DFT results

Task: estimate the r2SCAN result for FeAl6 (111) (#63) (spin-unpolarized).
Answer: surface formation energy 1.18 J m-2

Task: estimate the PBEsol result for MgB7 (#74).
Answer: shear modulus of elasticity 188 GPa and Young's modulus 423 GPa

Q: What does PBEsol give for the (0001) surface of La3MgBi5 (P63/mcm)?
A: The surface formation energy is 0.67 J m-2.

Task: estimate the r2SCAN result for Rh2ZrGa (213) (#139).
Answer: surface formation energy 2.01 J m-2

Q: What does r2SCAN give for the (100) surface of A15 Nb3Sn (Pm-3n)?
A: The r2SCAN-calculated energy of nondissociative adsorption of H2O is -0.85 eV.

Task: estimate the r2SCAN+D4 result for rhombohedral Bi2Te3.
Answer: surface tellurium vacancy formation energy 1.65 eV

Task: estimate the the study of doping limits (r2SCAN, against HSE06's band edges) result for Na2In2GeSe6 (Cc).
Answer: depth of the n-type pinning level below the bottom of the conduction band 0.23 eV

Task: estimate the the study of doping limits (r2SCAN, against HSE06's band edges) result for kesterite Ag2ZnSiSe4.
Answer: p-type doping limit relative to the valence band maximum 0.24 eV and depth of the n-type pinning level below the bottom of the conduction band 0.73 eV

Q: What does HSE06 give for Cs2(OH)Cl (#11)?
A: The theoretical band gap Eg is 5.63 eV.

Task: estimate the r2SCAN result for the (40-1) surface of SrCu2Sn2 (C2/m).
Answer: work function φ 3.58 eV

Task: estimate the r2SCAN result for Zr3AuN (Cmcm).
Answer: theoretical density 9.17 g/cc, energy relative to competing phases -70 meV/atom, cohesive energy 6.21 eV atom⁻¹ and N(EF) 0.63 per eV per atom

Q: What does r2SCAN give for TaCo4Ni15 (#123)?
A: The bulk modulus B0 is 217 GPa.

Q: What does r2SCAN give for Ge3Te4 (R-3m)?
A: The theoretical density is 6.16 g/cc, the energy relative to competing phases is 50 meV/atom and the N(EF) is 0.60 per eV per atom.

Q: What does r2SCAN give for RuAl4 (#114)?
A: The E_f is -0.37 eV atom⁻¹.

Q: What does r2SCAN give for Ca8Y (#139)?
A: The theoretical density is 1.81 g/cc, the energy relative to competing phases is 52 meV/atom, the cohesive energy is 2.26 eV atom⁻¹ and the N(EF) is 1.16 per eV per atom.

Q: What does r2SCAN+rVV10 give for Pb3SnTe4 (R-3m)?
A: The shear modulus of elasticity is 28 GPa and the Young's modulus is 71 GPa.

Q: What does r2SCAN give for a neutral O vacancy in Mg3IrO6 (R3)?
A: The vacancy-induced change in total magnetic moment is 0.74 μ_B.

Task: estimate the r2SCANh result for Mg7Hg8GeSi16As32 (#82).
Answer: theoretical Eg^SOC 0.59 eV, theoretical density 5.16 g/cc and energy relative to competing phases 36 meV/atom

Task: estimate the RPBE result for ScMn6Sn6 (#191) (remark: on (0001)).
Answer: areal double-layer capacitance Cdl from DFT-RPBE 16.5 μF/cm² and PZC (RPBE) -0.32 V

Task: estimate the r2SCAN result for Sr3LaO4 (#12) (remark: 45% if the elements aren't told apart).
Answer: fraction of the Wulff shape covered by the predominant {hkl} family 35 %

Task: estimate the r2SCAN result for V5Ge3 (#140).
Answer: site magnetic moment (max.) 1.05 μ_B, spontaneous magnetization 0.00 T, abs((N_↑ − N_↓)/(N_↑ + N_↓)) at EF 0.00 % and magnetic energy difference ΔE = E_other − EFM (lowest-energy other order) -20 meV per magnetic atom

Q: What does r2SCAN give for Cd7Pb2 (R-3m)?
A: The magnetization M is 0.00 Bohr magnetons per atom.

Q: What does r2SCAN+rVV10 give for CuCd2AlTe4 (I-42m)?
A: The theoretical density is 5.59 g/cc, the energy relative to competing phases is 14 meV/atom and the cohesive energy is 3.00 eV atom⁻¹.

Task: estimate the optB86b-vdW result for Sr3Ir (#63).
Answer: E_f -0.19 eV atom⁻¹

Task: estimate the r2SCAN+rVV10 result for Cu8Mg16PdIn7Se32 (#1).
Answer: site magnetic moment (max.) 0.77 μ_B, spontaneous magnetization 0.00 T, abs((N_↑ − N_↓)/(N_↑ + N_↓)) at EF 0.00 % and magnetic energy difference ΔE = E_other − EFM (lowest-energy other order) -13 meV per magnetic atom

Q: What does r2SCAN give for Mn3Pd9In3Al (#221)?
A: The site magnetic moment (max.) is 4.16 μ_B, the spontaneous magnetization is 0.21 T, the abs((N_↑ − N_↓)/(N_↑ + N_↓)) at EF is 4 % and the magnetic energy difference ΔE = E_other − EFM (lowest-energy other order) is -40 meV per magnetic atom.

Q: What does r2SCAN give for LaNi4Sb3O12 (-111) (#1)?
A: The surface formation energy is 0.99 J m-2.

Task: estimate the r2SCAN result for a neutral N vacancy in Hf4TiN4 (#87).
Answer: vacancy-induced change in total magnetic moment -1.31 μ_B

Q: What does r2SCAN give for MnFeGa (102) (#62)?
A: The surface formation energy is 1.76 J m-2.

Task: estimate the r2SCAN+rVV10 result for CdAlSbTe (#160).
Answer: magnetization M 0.00 Bohr magnetons per atom

Task: estimate the r2SCAN+rVV10 result for BaPtGe (#198).
Answer: E_f -1.02 eV atom⁻¹

Task: estimate the r2SCAN result for OsPdAl2 (110) (#123).
Answer: work function φ 4.93 eV